Simulation summary

La₂Rh₆BC (space group No. 225) (in the unit cell of Sm₂Rh₆BC) was studied in r²SCAN, where its near-Fermi-level density of states (DOS, window half-width ≈ 0.2 eV) equals 0.478 states/eV per atom.

Nb₂Ni (space group No. 194) was studied in HSE, where its bulk elastic modulus equals 195 GPa.

Within HSE, Ge₂SnTe₃S (space group No. 8) is found to have a calculated bandgap energy of 0.00 eV.

Ba₂SeH₂ (space group No. 139) was studied in r²SCAN (remark: doubtful), where its harmonic mean of the directional hole effective masses equals 2.413 mₑ.

Within OFR2, MgZn₅Te₆ (space group No. 162) (remark: doubtful: the cell and its end members may not have kept one structure) is found to have a ΔE_mix vs. P63/mmc MgTe and P63/mmc ZnTe of 13.15 meV per atom.

Within mBJ, CuAgAl₂S₂Se₂ (space group No. 1) is found to have a harmonic mean of the directional hole effective masses of 1.135 mₑ.

Within PET-OMAD-S (machine-learned potential), HfPd2Al (space group I4/mmm) is found to have an average volume per atom of 16.0 Å^3/atom.

Within r²SCAN, ZrTaSi (space group No. 129) is found to have an unscreened plasma energy averaged over polarisation directions of 4.209 eV, a free-carrier plasma energy in the ab plane of 4.786 eV, a Drude plasma frequency for light polarized along c of 2.710 eV, a mean ρ0 × λ over crystal directions of 17.04 10⁻¹⁶ Ω m², a resistivity–mean free path product in the basal plane of 13.80 10⁻¹⁶ Ω m² and a (ρλ)_c of 32.13 10⁻¹⁶ Ω m².

Within GGA-PBEsol, MnIr₃ (space group No. 123) ((110) biaxial strain, ε = +2.25%) (remark: not the ground state) is found to have an average volume per atom of 13.9 Å^3/atom.

Within GGA-PBEsol, Ga₂TaSbO₈ (space group No. 65) is found to have an average volume per atom of 10.9 Å^3/atom.

RuCo2Si3 (space group P4/mmm) was studied in PET-OMAD-S (machine-learned potential), where its elastic stiffness constant C44 equals 95.73 GPa, its Poisson's ratio νH in the Hill approximation equals 0.333, its longitudinal sound speed in the polycrystalline material equals 6.855 km/s, its polycrystalline transverse sound velocity equals 3.430 km/s and its Debye temperature from elastic constants equals 514.2 K.

Within GGA-PBEsol, B₃N₂As (space group No. 156) (at a pressure of 6 GPa) is found to have a (ρλ)_c of 23.40 10⁻¹⁶ Ω m².

MgCd4Se5 (space group I-4m2) was studied in MS2, where its average volume per atom equals 28.2 Å^3/atom.

TiSe2 (space group P63mc) (-0.8% biaxial strain in the (0001) plane) was studied in r²SCAN+D3(BJ), where its near-Fermi-level density of states (DOS, window half-width ≈ 0.2 eV) equals 0.278 states/eV per atom, its strain energy per atom equals 1.339 meV per atom and its mean in-plane stress σ∥ (positive = tensile) equals -1.222 GPa.

Y₂SeS₂ (space group No. 12) was studied in r²SCAN, where its calculated bandgap energy equals 1.68 eV.

Within GGA-PBEsol, TaNbPd (space group No. 129) is found to have an E_f of -0.27 eV atom⁻¹.